DFT results

DFT (PBEsol) predicts that tetragonal Ru2PtCoAl4 in #123 has an average DOS within approximately ±0.4 eV of the Fermi level of 0.457 states/eV per atom.
r²SCAN0 predicts that a Se dopant on a Ge site (SeGe) in kesterite-type Cu2ZnGeS4 (1 in every 4 substituted) has a calculated maximum bandgap in the neighbourhood of the Fermi energy of 1.707 eV and a calculated HOMO-LUMO gap of 1.707 eV. As measured, undoped Cu2ZnGeS4 (kesterite, I-4) has a band gap of 1.85 eV (direct).
HSE06 hybrid DFT gives monoclinic Ca2AgPdZn in #15 a volume of 23.1 Å^3/atom.
SevenNet-l3i5 (machine-learned potential) gives a neutral Ni antisite on the P site (NiP) (10-fold site) in triclinic Ni12P5 in #2 (in the phosphorus-rich limit, using a cell of 34 atoms) a formation energy of 2.49 eV.
r2SCAN meta-GGA predicts that a neutral C interstitial in Sc5SbTe4 in I4/m (30-atom cell, from the pure elements) has a formation energy of 1.58 eV.
SevenNet-l3i5 (machine-learned potential) gives monoclinic RbNaMgO2 in #15 an incompressibility of 48 GPa.
HSE06 hybrid DFT predicts that tetragonal PtNi3Al4 in #139 (remark: doubtful: it includes the strain energy of another functional's geometry) has an enthalpy of formation of -0.82 eV atom⁻¹.
MACE-MPA-0 (machine-learned potential) predicts that orthorhombic Ti4W4Co4Ni3Pt in #71 has an incompressibility of 216 GPa.
GW (G0W0@r²SCAN) predicts that an isolated sheet of monoclinic In4Se3S in #6 (2-layer slab) has a calculated electronic band gap of 2.42 eV.
HSE06 hybrid DFT predicts that monoclinic ZrNbNiSi2 in #12 (remark: doubtful: it includes the strain energy of another functional's geometry) has an enthalpy of formation of -0.90 eV atom⁻¹.
rev-vdW-DF2 predicts that a neutral O monovacancy (VO) (site 1 of 3) in tetragonal NaBa4CuC2O10 in #121 (pure-element reservoirs, 36-atom supercell) (remark: doubtful: it includes the strain energy of another functional's geometry) has a formation energy of 4.88 eV.
r2SCAN meta-GGA gives a Sb dopant on a Se site (SbSe) (site 7 of 8) in triclinic Ta2WMoSe8 in #1 (1 in every 16 substituted) (remark: doubtful: the cells may differ in a second way, such as a distortion that only some of them made, so their differences needn't come from the stated change) an average DOS within approximately ±0.4 eV of the Fermi level of 0.446 states/eV per atom.
r2SCAN meta-GGA predicts that the (100) surface of BaAs3 in P21/c (12.9 Å film) has an E_surf of 0.39 J/m^2.
HSE06 hybrid DFT gives a (010)-oriented surface of monoclinic Ag3Zn3Al2 in #12 (6.9 Å thick) an average DOS within approximately ±0.2 eV of the Fermi level of 0.284 states/eV per atom.
MS1 predicts that a neutral Li monovacancy (VLi) (4-fold site) in rhombohedral Li2Cd2PSb in #160 (pure-element reservoirs, 24-atom supercell) (remark: doubtful: it includes the strain energy of another functional's geometry) has a formation energy of 1.33 eV.
DFT-LDA gives orthorhombic MoCoNi2Si5 in #44 an average DOS within approximately ±0.2 eV of the Fermi level of 0.545 states/eV per atom.
HSE06 hybrid DFT gives a (001)-oriented surface of tetragonal CaNi4Ge6 in #121 (13.1 Å thick) an E_vac − EF of 4.41 eV.
HSE06 hybrid DFT predicts that a neutral Cl antisite on the N site (ClN) in hexagonal Ca2NCl in #194 (calculated in a cell of 32 atoms) has a calculated maximum bandgap in the neighbourhood of the Fermi energy of 2.993 eV and a calculated HOMO-LUMO gap of 0.000 eV.
HSE06 hybrid DFT gives a (001)-oriented surface of triclinic Au2GeBi2 in #2 (9.0 Å thick) (remark: doubtful) an E_vac − EF of 3.98 eV.
DFT-LDA gives a (001)-oriented surface of orthorhombic MgHf2O5 in #63 (10.4 Å thick) (remark: doubtful: it includes the strain energy of another functional's geometry) an E_surf of 2.06 J/m^2.
r2SCAN meta-GGA predicts that a neutral As monovacancy (VAs) (site 5 of 8) in monoclinic In5Ga3As8 in #6 (calculated in a cell of 32 atoms) (remark: doubtful) has a total magnetization of the cell of 0.481 Bohr magnetons and a max. atomic spin moment ms of 0.056 Bohr magnetons.
SG4 predicts that a Hf dopant on a Zr site (HfZr) in hexagonal ZrPtGa in #190 (1 in every 12 substituted) (remark: doubtful: it includes the strain energy of another functional's geometry) has a substitution energy E_sub of 0.05 eV.
r2SCAN meta-GGA predicts that an As dopant on a N site (AsN) (site 1 of 4) in tetragonal In6GaN7 in #119 (x_As = 7.14%) has a unit cell dimension a of 3.540 angstrom, a c-axis lattice parameter of 35.07 angstrom, a ⟨dNN⟩ (dopant site, 4-fold coordination) of 2.408 angstrom and a relative change in volume per atom of 5.005 %.
r2SCAN meta-GGA gives tetragonal CeRh2B2C in #139 (remark: doubtful: the average over energy may be far from the value at the Fermi level itself, and can even change the other way) an average DOS within approximately ±0.2 eV of the Fermi level of 0.752 states/eV per atom.
HSE06 hybrid DFT predicts that rhombohedral La8P3NS3 in #166 has a calculated electronic band gap of 0.00 eV.
HSE06 hybrid DFT gives a film, in (110) orientation, of WCu4Al3 (thickness ≈ 8 Å, Ir substituted for the outermost Al) a calculated electronic band gap of 0.00 eV.
r2SCAN meta-GGA predicts that the (001) surface of RhAsTe in P213 (6.2 Å film) has a calculated direct gap Eg,dir of 0.482 eV.
HSE06 hybrid DFT predicts that Ir2S3 in Pbcn has a calculated electronic band gap of 1.78 eV.
DFT (PBEsol) predicts that a (110)-oriented surface of tetragonal FeCo2Ni in #99 (3.5 Å thick) has an average distance from each atom to its closest neighbor of 2.358 angstrom, a geometric slab thickness excluding atomic radii of 1.788 angstrom and a smallest interatomic separation of 2.318 angstrom.
r2SCAN meta-GGA gives the (10-11) surface of Ti7Cr6 in R-3m (12.3 Å film) an average distance from each atom to its closest neighbor of 2.457 angstrom, a geometric slab thickness excluding atomic radii of 11.60 angstrom and a smallest interatomic separation of 1.941 angstrom.
HSE06 hybrid DFT predicts that Se substituting for Cl in a sheet of Li2HfCl6 (1 in 24) has an ionization potential of 7.38 eV.
AM05 gives a Cu dopant on an Au site (CuAu) in orthorhombic Mg4La2PdAu in #38 (1 in every 4 substituted) (remark: doubtful: it includes the strain energy of another functional's geometry) a substitution energy E_sub of 1.40 eV.